Calculated properties

TiRhZn2 (No. 59) was studied in r2SCAN, where its field gradient Vzz (Ti) equals 3.70 ×10²¹ V/m², its field gradient's asymmetry (Ti) equals 0.13, its quadrupole coupling size (Ti) equals 22.1 MHz, its highest NQR line (Ti) equals 4.73 MHz, its field gradient Vzz (Rh) equals 3.20 ×10²¹ V/m² and its field gradient's asymmetry (Rh) equals 0.53.

Within r2SCAN, Sc4BiPTe2 (No. 10) is found to have a field gradient Vzz (Bi) of -1.68 ×10²¹ V/m², a field gradient's asymmetry (Bi) of 0.21, a quadrupole coupling size (Bi) of 17.1 MHz, a highest NQR line (Bi) of 2.84 MHz, a field gradient Vzz (P) of -0.57 ×10²¹ V/m² and a field gradient's asymmetry (P) of 0.33.